Σ31 (651)[-111] symmetric tilt grain boundary in bcc Ta; DFT (r2SCAN) (remark: this method missed its lab check; may depend on the cell's size); specific grain boundary energy 1.077 J/m^2; areal excess volume 0.08 Å
RuAl in Pm-3m, in shear on (110) along [1-11], other stresses relaxed; DFT (r2SCAN) (remark: not checked against measurements; approximate; only a few wavevectors were tested); ideal strength (true stress, limited by phonon instability) 16.8 GPa; critical engineering shear strain γc for the first lattice instability 18.4 %
4H-SiC in P63mc, Y on C's site, on the 2a site with 4 Si neighbours at a mean 1.89 Å; G0W0@r²SCAN + r²SCAN relaxation energies (remark: an unsure finite-size correction; less sure for a partly filled d or f shell; the host's gap may be too narrow; not converged with the cell's size; not checked against measurements); transition level ε(4+/3+) measured from the VBM 0.61 eV; transition level ε(3+/2+) measured from the VBM 1.34 eV
otherwise H-covered Si(001)-2×1, reaction SiH4(g) → SiH3* + H* (dissociative adsorption) at the two atoms of one dimer (bare Ge and bare Ge), 2.36 nm² cell; transition-state theory on ωB97M-V//r²SCAN+rVV10 (remark: r2SCAN+rVV10 missed its lab check on barriers); log₁₀ of the first-order rate constant for reaction from the adsorbed state, in s⁻¹, at 800 °C 8.9; log₁₀ of the first-order rate constant for reaction from the adsorbed state, in s⁻¹, at 1000 °C 9.4
amorphous Al2O3 surface bearing 7.2 OH groups per nm², reaction Mo(CO)6 → Mo(CO)5* + CO at a full inhibitor layer of methanethiol (bound by MeSH + OH* → CH3S* + H2O; 4.5 per nm²), simulation cell cross-section 1.11 nm²; r²SCAN+rVV10 (remark: not checked against measurements; one patch of a glass that a learned potential made; the slab has a lower form); energy change of reaction from isolated reactants to adsorbed products 1.29 eV; reaction energy from the separated reactants to the separated products 1.45 eV
the gas-phase dissociative electron attachment e⁻ + WO2(NMe2) → WO(NMe2) + O⁻; r²SCAN-D4//ωB97X-D3(BJ) (remark: not checked against measurements); thermochemical reaction threshold ΔE(0 K) 6.22 eV
adsorbate-free W (110) facet, C atom (in C10H10Hf; bonded to H, 2 C and Hf, and to W of the surface) of reacted HfCp2Me2 (split into C10H10Hf (on W) and 2 × CH3 (on W)), at a coverage of 0.88/nm²; RPBE ΔSCF on r²SCAN+rVV10 geometries (remark: its lab check passed, but had no case like this; other products may be lower); C 1s BE (vs. EF, one-point calibration to experiment) 284.63 eV
gaseous Mo(NtBu)2(NH2)2, name: diamidobis(tert-butylimido)molybdenum; ωB97X-D3(BJ); minimum center–ligand bond length r(Mo–N) 1.724 Å; longest Mo(center)–N(ligand) distance 1.962 Å; θ_min(N–Mo–N) 107 deg; largest nitrogen–molybdenum–nitrogen bond angle 114 deg
α-cristobalite SiO2(101) surface with 4.9 single silanol groups per nm², Al atom (bonded to 3 F, and to O of the surface) of intact adsorbed AlF3, at a coverage of 0.61/nm²; r²SCAN on r²SCAN+rVV10 geometries; atoms-in-molecules (AIM) charge on Al in the ground state 2.51 e; Bader charge on core-ionised Al, counting the hole's positive charge 3.07 e; Bader electrons gained by the adsorbate upon core-hole creation (overestimates the charge transfer) 0.14
HCOOH adsorbed on Mo(110); optB88-vdW//rev-vdW-DF2 (remark: the same calculation in rev-vdW-DF2 missed its lab check); ΔE_ads (negative for stable adsorption) -1.72 eV; formation energy w.r.t. H2O(g) + CH4(g) + H2(g) 0.18 eV
formation of NH2NH* and HCl* from N2H4* and Cl* on the nitrogen-terminated (10-11) facet of ε-TaN; optB88-vdW//rev-vdW-DF2 (remark: the same calculation in rev-vdW-DF2 missed its lab check; probably too high; only an estimate, as no saddle converged; a reactant or product has no intact minimum); activation barrier with respect to the separately adsorbed reactants 1.92 eV
clean CoSi2(111) surface with Si–Co–Si trilayer termination, C atom (bonded to H, O and 2 C) of intact adsorbed AlMe2(OiPr), at a coverage of 0.91/nm²; PBEsol ΔSCF on r²SCAN+rVV10 geometries (remark: its lab check passed, but had no case like this; at best metastable, as a reacted form is lower); C 1s BE (vs. EF, one-point calibration to experiment) 286.14 eV